Calculated properties

Q: What does HSE give for Sr4Ga6O13 (I-43m)?
A: The formation enthalpy is -2.3 eV/atom.

Task: estimate the r²SCAN result for CdZn36Mn2PtTe40 (P1).
Answer: formation enthalpy -0.5 eV/atom

Task: estimate the r²SCAN result for LaAg3O4 (Pm-3n).
Answer: formation enthalpy -1.2 eV/atom

Q: What does r²SCAN give for Sr3ScAlN4 (Pnna)?
A: The formation enthalpy is -1.2 eV/atom.

Task: estimate the r²SCAN result for NiBeP (Pnma).
Answer: formation enthalpy -0.2 eV/atom

Task: estimate the r2SCAN+rVV10 result for BiBS3 (R-3).
Answer: formation enthalpy -0.4 eV/atom

Task: estimate the r2SCAN+rVV10 result for LiGaSe2 (P2/m).
Answer: formation enthalpy -0.9 eV/atom

Task: estimate the r²SCAN result for SrSc2RuGe (P4/nmm).
Answer: formation enthalpy -0.7 eV/atom

Task: estimate the r2SCANh result for La7BiAuTa7O32 (P1).
Answer: formation enthalpy -3.1 eV/atom

Task: estimate the r²SCAN result for NaRhO3 (R-3).
Answer: formation enthalpy -1.1 eV/atom

Q: What does r²SCAN give for BaEuWO5 (Pnma)?
A: The formation enthalpy is -2.9 eV/atom.

Task: estimate the r²SCAN result for NiGeSi2P4 (I-42m).
Answer: formation enthalpy -0.2 eV/atom

Q: What does r²SCAN give for GaSi3C3N (C222_1)?
A: The formation enthalpy is -0.4 eV/atom.

Q: What does r²SCAN give for Mn2Fe3NiSi2 (P4_2/nnm)?
A: The formation enthalpy is -0.2 eV/atom.

Measurements on Ca3N2 (Ia-3) find a formation enthalpy of -103.2 kcal/mol.
Task: estimate the r²SCAN result for tricalcium dinitride (Ia-3).
Answer: formation enthalpy -1.0 eV/atom

Task: estimate the r²SCAN result for Lu2SCl4 (Pnna).
Answer: formation enthalpy -2.5 eV/atom

Q: What does r²SCAN give for CoRuP2 (P2_1/m)?
A: The formation enthalpy is -0.6 eV/atom.

Q: What does r²SCAN give for CsTi3O6 (Immm)?
A: The formation enthalpy is -3.1 eV/atom.

Task: estimate the r2SCAN+rVV10 result for ordered ThCd0.5Zn0.5AsN (R-3m).
Answer: formation enthalpy -1.3 eV/atom

Q: What does r²SCAN give for Ba2La3As2S3 (I4/mmm)?
A: The formation enthalpy is -2.2 eV/atom.

Task: estimate the r²SCAN result for Ba4Ti3O10 (C2/c).
Answer: formation enthalpy -3.3 eV/atom

Q: What does r²SCAN give for ordered K0.5Li0.5NbO2 (R-3m)?
A: The formation enthalpy is -2.4 eV/atom.

Q: What does r²SCAN give for C15 CaIr2 (Fd-3m)?
A: The formation enthalpy is -0.5 eV/atom.

Task: estimate the optB86b-vdW result for GaSiS (R-3m).
Answer: formation enthalpy -0.4 eV/atom

Q: What does r²SCAN give for Ho3ScBe4Si4 (P-3m1)?
A: The formation enthalpy is -0.7 eV/atom.

Task: estimate the r2SCAN+U result for FeGa7(BAs4O16)(AsO4)5 (P1).
Answer: formation enthalpy -1.7 eV/atom

Task: estimate the r2SCAN+rVV10 result for neodymium digermanate (Fd-3m).
Answer: formation enthalpy -2.8 eV/atom

Task: estimate the r²SCAN result for PbV2O7 (Pa-3).
Answer: formation enthalpy -2.0 eV/atom

Task: estimate the r²SCAN result for Ti3Te2O12 (P312).
Answer: formation enthalpy -2.1 eV/atom

Q: What does HSEsol give for TlIn18Sb5S36 (Pm)?
A: The formation enthalpy is -0.6 eV/atom.

When GeTe (R3m) is measured, the formation enthalpy is -32.64 kJ/mol (298 K).
Q: What does rev-vdW-DF2 give for cubic GeTe (Fm-3m)?
A: The formation enthalpy is -0.1 eV/atom.

Task: estimate the r2SCAN+rVV10 result for PbCdZn4BeIn8Se20 (P1).
Answer: formation enthalpy -0.7 eV/atom